First-principles data

Calculations on the first transition state in the aqueous cleavage of the Ga-P bond of GaCl2(H2O)-PH2 (a cluster model of GaP) by acid hydrolysis with H3O⁺ (3 further explicit waters, etchant at 1 mol/L, hydrolysis; at this point: H transfer) with ωB97M-V/SMD//B3LYP-D4 yield a Ga-P Wiberg bond order (bond to the leaving group) of 0.81, an intrinsic atomic orbital charge on the central Ga of 0.85 e and an intrinsic atomic orbital charge on the leaving P of 0.07 e.
Calculations on the intermediate in the aqueous cleavage of the Ga-P bond of Ga(OH)2(H2O)-PH2 (a cluster model of GaP) by water (4 further explicit waters, in pure water, hydrolysis; at this point: with the bond whole and no new group other than water on the metal) with ωB97M-V/SMD//B3LYP-D4 yield a Ga-P Wiberg bond order (bond to the leaving group) of 0.43, an intrinsic atomic orbital charge on the central Ga of 1.21 e and an intrinsic atomic orbital charge on the leaving P of 0.23 e.
With ωB97M-V/SMD//B3LYP-D4, we obtain for the third transition state in the aqueous oxidation of the Ga-P bond of Ga(OH)2(H2O)-PH2 (a cluster model of GaP) by H2O2 with H3O⁺ (3 further explicit waters, etchant at 1 mol/L, its parts already together, multistep oxidation; at this point: Ga-O forms) a Ga-P Wiberg bond order (bond to the leaving group) of 0.79, an intrinsic atomic orbital charge on the central Ga of 1.11 e, an intrinsic atomic orbital charge on the leaving P of 0.96 e and a Ga-O Wiberg bond order (forming bond) of 0.11.
Calculations on the third transition state in the aqueous oxidation of the Ga-P bond of GaCl2(H2O)-PH2 (a cluster model of GaP) by H2O2 (3 further explicit waters, etchant at 1 mol/L, multistep oxidation; at this point: Ga-O forms) with ωB97M-V/SMD//B3LYP-D4 yield a Ga-P Wiberg bond order (bond to the leaving group) of 0.71, an intrinsic atomic orbital charge on the central Ga of 0.82 e, an intrinsic atomic orbital charge on the leaving P of 0.89 e and a Ga-O Wiberg bond order (forming bond) of 0.15.
With ωB97M-V/SMD//B3LYP-D4, we obtain for the second transition state in the aqueous cleavage of the Ga-P bond of Ga(OH)2(H2O)-PH2 (a cluster model of GaP) by HCl (3 further explicit waters, etchant at 1 mol/L, its parts already together, a path on which the metal first binds the new group; at this point: 3 H transfers) a Ga-P Wiberg bond order (bond to the leaving group) of 0.75, an intrinsic atomic orbital charge on the central Ga of 1.02 e and an intrinsic atomic orbital charge on the leaving P of 0.02 e.
With ωB97M-V/SMD//B3LYP-D4, we obtain for the fourth transition state in the aqueous oxidation of the Ga-P bond of Ga(OH)2(H2O)-PH2 (a cluster model of GaP) by H2O2 with H3O⁺ (3 further explicit waters, etchant at 1 mol/L, its parts already together, multistep oxidation; at this point: 2 H transfers) a Ga-P Wiberg bond order (bond to the leaving group) of 0.77, an intrinsic atomic orbital charge on the central Ga of 1.16 e and an intrinsic atomic orbital charge on the leaving P of 0.93 e.
With ωB97M-V/SMD//B3LYP-D4, we obtain for transition state 1 in the aqueous-phase Ga–P scission of the GaP model cluster Ga(OH)2(H2O)-PH2 by HF (6 further explicit waters, etchant at 1 mol/L, a path on which the metal first binds the new group; at this point: Ga-F forms) a Ga-P Wiberg bond order (bond to the leaving group) of 0.97, an intrinsic atomic orbital charge on the central Ga of 1.09 e, an intrinsic atomic orbital charge on the leaving P of -0.20 e and a Ga-F Wiberg bond order (forming bond) of 0.18.
Calculations on the first transition state in the aqueous cleavage of the Ga-P bond of GaCl2(H2O)-PH2 (a cluster model of GaP) by HBr (3 further explicit waters, etchant at 1 mol/L, its parts already together, a path on which the metal first binds the new group; at this point: H transfer) with ωB97M-V/SMD//B3LYP-D4 yield a Ga-P Wiberg bond order (bond to the leaving group) of 0.81, an intrinsic atomic orbital charge on the central Ga of 0.85 e and an intrinsic atomic orbital charge on the leaving P of 0.03 e.
Calculations on the first transition state for cleavage of the Ga–P bond in the GaP cluster model Ga(OH)2(H2O)-PH2 by OH⁻ in aqueous solution (2 further explicit waters, etchant at 1 mol/L, hydrolysis; at this point: Ga-O forms and Ga-P breaks) with ωB97M-V/SMD//B3LYP-D4 yield a Ga-P Wiberg bond order (bond to the leaving group) of 0.25, an intrinsic atomic orbital charge on the central Ga of 1.27 e, an intrinsic atomic orbital charge on the leaving P of -0.65 e and a Ga-O Wiberg bond order (forming bond) of 0.39.